Calculated properties

| Formula | Case | Method | Remark | Stable defect charge at E<sub>F</sub> − E<sub>V</sub> = 0, with E<sub>V</sub> that of a-In<sub>2</sub>O<sub>3</sub> [e] | q(E<sub>F</sub> = E<sub>CBM</sub>), a-In<sub>2</sub>O<sub>3</sub> [e] |
|---|---|---|---|---|---|
| near-interfacial V_O in an amorphous HfO<sub>2</sub>/In<sub>2</sub>O<sub>3</sub> bilayer, both layers amorphous | at a depth of 3.7 Å in amorphous In<sub>2</sub>O<sub>3</sub> from interface 1, 3-fold coordinated by In | HISS | one site in one model; shallow levels aren't counted; a lower structure may be missing | 2 | 0.00 |